Within r2SCAN+rVV10, TaAuTl2S4 (Fddd, No. 70) is found to have a quadrupole asymmetry parameter for tantalum of 0.52 and a highest Ta NQR frequency of 22.6 MHz.

Within HSE06 + spin-orbit coupling, valence-band holes in Zr2Lu2O7 (C2/m, No. 12) is found to have a thermoelectric power at 600 K and a carrier density of 1e+18 cm⁻³ of 798 μV/K, a thermoelectric power at 600 K and a carrier density of 1e+19 cm⁻³ of 599 μV/K, a thermoelectric power at 600 K and a carrier density of 1e+20 cm⁻³ of 402 μV/K and a thermoelectric power at 600 K and a carrier density of 1e+21 cm⁻³ of 213 μV/K.

Within r2SCAN+D3, amorphous Sb–Se (16 at.% Sb and 84 at.% Se) (remark: a learned potential made the glass; the network and its density may be an artifact of the potential) is found to have a computed band gap Eg excluding band-tail states of 1.602 eV.

HgRb2CsH5 (I4/mcm, No. 140) was studied in r2SCAN, where its EFG Vzz (Hg) equals -4.77 ×10²¹ V/m², its quadrupole asymmetry parameter for mercury equals 0.00, its Hg quadrupolar coupling magnitude equals 44.6 MHz and its highest Hg NQR frequency equals 22.3 MHz.

CuNaC2 (P4/mmm, No. 123) (temp. 300 K) was studied in r2SCAN, where its frequency ω at which the normalized cumulative κL of 100 nm grains reaches 90% equals 308 cm⁻¹.

The Mössbauer signal from 197Au nuclei in CdAu2Mg3Li2 (P-4m2, No. 115) was studied in r2SCAN, where its Au Mössbauer ΔEQ equals 0.16 mm/s, its EFG Vzz (Au) equals 1.45 ×10²¹ V/m² and its quadrupole asymmetry parameter for gold equals 0.64.

The Mössbauer signal from 197Au nuclei in AuCoCs2I6 (Fmmm, No. 69) was studied in r2SCAN+rVV10, where its Au Mössbauer ΔEQ equals -1.74 mm/s, its EFG Vzz (Au) equals -16.4 ×10²¹ V/m² and its quadrupole asymmetry parameter for gold equals 0.12.

Within r2SCAN, PtMn2O6 (P321, No. 150) is found to have a Curie temperature TC of 110 K, a mean-field estimate of the ordering temperature of 166 K, a Curie–Weiss θ of -240 K and a spin wave (SW) bandwidth WSW of 33 meV.

Within r2SCAN, Ir2NbZrCa (I-4m2, No. 119) is found to have an EFG Vzz (Ir) of -24.3 ×10²¹ V/m², a quadrupole asymmetry parameter for iridium of 0.33, an Ir quadrupolar coupling magnitude of 480 MHz and a highest Ir NQR frequency of 244 MHz.

Fe5Ge2 (C2/m, No. 12) was studied in r2SCAN + spin-orbit coupling, where its anisotropy constant K equals 0.022 MJ/m³ and its magnetocrystalline anisotropy (MCA) equals 0.0024 meV per magnetic atom.

Within r2SCAN+rVV10 shifted to the HSE06 gap, RuAgCsCl6 (C2, No. 5) is found to have an absorption coefficient at 589 nm from direct transitions of 20 per μm.

MnW4V5 (P4/mmm, No. 123) was studied in r2SCAN, where its Pugh's ratio B/G equals 3.00.

Ba8IrAu2Zn (P2/m) was studied in r2SCAN, where its Au quadrupolar coupling magnitude equals 50.6 MHz, its highest Au NQR frequency equals 25.5 MHz and its quadrupole asymmetry parameter for zinc equals 0.81.

Within r2SCAN, WZn2SrN4 (I-42m, No. 121) is found to have a one-dimensional r.m.s. amplitude of vibration of strontium atoms at 298 K of 0.092 Å, a one-dimensional r.m.s. amplitude of vibration of zinc atoms at 298 K of 0.086 Å, a one-dimensional r.m.s. amplitude of vibration of tungsten atoms at 298 K of 0.062 Å and a one-dimensional r.m.s. amplitude of vibration of nitrogen atoms at 298 K of 0.086 Å.

Within r2SCAN+U, FeCo3MgO8 (C2/m, No. 12) is found to have an elastic modulus c15 of -0.4 GPa and an elastic modulus c25 of -4.4 GPa.

Within r2SCAN + spin-orbit coupling, Ge5Si11 (P1) (remark: The undoped crystal's own electrons and holes change the coefficient by 10 μV/K or more up to 10¹⁹ per cm³ at 900 K, and the second set's often at heavier doping and lower temperature too. Those values hang on the gap, and on giving electrons and holes the same relaxation time. r2SCAN usually makes a gap too narrow. HSE06 gives these bands a gap of 1.03 eV) is found to have an undoped Seebeck coefficient at 600 K in the density-of-states scattering model of 150 μV/K and an undoped Seebeck coefficient at 900 K in the density-of-states scattering model of 111 μV/K.

amorphous Al0.7Sm0.3O1.5 on SiGe was studied in r2SCAN (remark: a learned potential made the glass; this method failed its lab check), where its insulator density equals 4.582 g/cm3 and its insulator's high-frequency relative permittivity ε∞ equals 3.102.

Bi2Sc2BaS (P4/mmm, No. 123) was studied in r2SCAN+rVV10, where its convex hull distance ΔE_hull equals 11 meV/atom.

Y2PdAu (P21/m) was studied in r2SCAN, where its EFG Vzz (Au) equals -16.8 ×10²¹ V/m² and its quadrupole asymmetry parameter for gold equals 0.73.

a Sr/AlGaSb2 (001) Schottky contact was studied in r2SCAN with HSE06 band edges (remark: this method failed a lab check: a barrier's change between two contacts on one III–V crystal; this method failed a lab check: a barrier's change between two nitrides or other such compounds on Si or Ge), where its Schottky barrier height for electrons equals 0.19 eV and its Schottky barrier height for holes equals 0.65 eV.

Within r2SCAN+rVV10, Li2HgCl4 (P-42m) is found to have a Hg quadrupolar coupling magnitude of 24.1 MHz and a highest Hg NQR frequency of 12.0 MHz.

Within r2SCAN, a neutral vacant Si site (Va_{Si}) in GaSiO3 (P-31m, No. 162) (Si-rich) is found to have a formation energy before relaxation of 15.48 eV.

PdAu2Ga8 (C2/m) was studied in r2SCAN, where its Au quadrupolar coupling magnitude equals 84.0 MHz and its highest Au NQR frequency equals 48.4 MHz.

Within r2SCAN with HSE06 band edges, a Ti dopant on an Y site (Ti_{Y}) in YF3 (P63/m, No. 176) (remark: further charges may be stable) is found to have an ε(−/3−) − Ev of 10.03 eV and an Ec − ε(−/3−) of 0.40 eV.

Within r2SCAN + spin-orbit coupling, Cu3MnCa2Ge4 (P-4m2, No. 115) is found to have a Mn orbital moment for magnetization along the c axis of 0.012 μ_B and a m_orb(Mn) for M ∥ a of 0.011 μ_B.

NiCoSc2 (P4/mmm, No. 123) was studied in r2SCAN + spin-orbit coupling, where its anisotropy constant K equals -0.0095 MJ/m³ and its magnetocrystalline anisotropy (MCA) equals -0.0037 meV per magnetic atom.

Within r2SCAN, N on O's site next to Sr on La's site in rhombohedral LaAlO3 (R-3c) (remark: the host may rearrange around N_O–Sr_La(+1)) is found to have an ε(2+/+) − Ev of 0.44 eV and an ε(+/−) − Ev of 0.65 eV.

Within r2SCAN, Al3Y3Si (Imm2, No. 44) is found to have a magnetization M of 0.0 μ_B/atom.

CoMnCaGe2 (I-4m2, No. 119) was studied in r2SCAN + spin-orbit coupling, where its anisotropy constant K equals 0.47 MJ/m³, its magnetocrystalline anisotropy (MCA) equals 0.13 meV per magnetic atom, its μ₀H_a equals 3.8 T, its magnetic hardness parameter equals 2.47 and its theoretical limit of the magnetic energy product (BH)_max equals 19 kJ/m³.

Within r2SCAN+rVV10, AgBaS2 (P4/mmm, No. 123) is found to have a T_vis of a 10 nm film of 75 %.

A Fe dopant on a Ca site (Fe_{Ca}) in Ca5Si2N6 (C2/m, No. 12) (4i position, fractional coordinates 0.09, 0, 0.71) was studied in r2SCAN with HSE06 band edges, where its Ec − ε(−/2−) equals 0.10 eV.

Within r2SCAN with HSE06 band edges, interstitial Zn (Zn_{i}) in V2Zn4O9 (P21, No. 4) is found to have a donor ionization energy (+/0) of 0.88 eV.